Calculated properties

r2SCAN on r2SCAN+rVV10 geometries predicts that a surface Rh atom (bonded to 9 Rh, and to Cl and Nb of the adsorbate; 0.1 Å above the adsorbate-free surface's top heavy atom; one of 2 alike) beside reacted NbCl5 (split into Cl4Nb (on Rh) and Cl (on Rh)) on clean Rh(111) (surface coverage 1.01 nm⁻²) (remark: other products may be lower) has a Bader charge of Rh (ground state) of -0.03 e, a Bader charge of Rh (with the core hole, counting its charge) of -0.13 e and a range of the initial-state Rh 3d5/2 shifts over the like atoms (highest less lowest) of 0.06 eV.